Calculated properties

Compound & Space group & Case & Method & Remark & Relaxation volume ΔV_rel of the 0 charge state [Å^3] & Slope of the defect formation energy versus biaxial strain in the (001) plane (tensile positive) for charge state 0 [meV/%] & Strain derivative of the defect formation energy for uniaxial stress along [110] (tensile strain positive), charge state 0, minimum over defect orientations [meV/%] & Strain sensitivity of the defect formation energy under [110] uniaxial tensile stress, signed maximum over orientations (q = 0) [meV/%] \\
\hline
cubic BAs & F-43m & interstitial H next to interstitial H, in its lowest form at each charge & DD-r2SCAN & not checked against measurements & 11.6 & -162 & -115 & -44 \\